Simulation summary

Task: estimate the SevenNet-l3i5 (machine-learned potential) result for CrGe2Se3 [Immm].
Answer: softest optical mode frequency at q = 0 (negative if unstable) -74.06 cm^-1